| compound | symmetry | method | unscreened intraband plasma energy [eV] | minimum Drude plasma frequency over polarization directions [eV] | lowest plasmon frequency [eV] | solar energy absorption of an opaque layer [%] | VLT (10 nm film) [%] | hyperbolic window width [eV] |
|---|---|---|---|---|---|---|---|---|
| platinum indium antimonide (Pt6InSb) | P4/mmm | r2SCAN | 2.36 | 2.30 | 22.35 | 41 | 11 | 0.00 |
| niobium cobalt silicide (NbCoSi) | Pnma | r2SCAN | 1.63 | 1.30 | 21.64 | 43 | 18 | 0.00 |